{"formula": "ScRuSn", "sg": "P4/nmm", "case": "99Ru Mössbauer spectrum", "xc": "DFT (r2SCAN)", "isomer shift against Ru metal (Ru) [mm/s]": -0.41, "quadrupole coupling (Ru) [mm/s]": 0.29, "field gradient Vzz (Ru) [×10²¹ V/m²]": 3.78, "field gradient's asymmetry (Ru)": 0.00}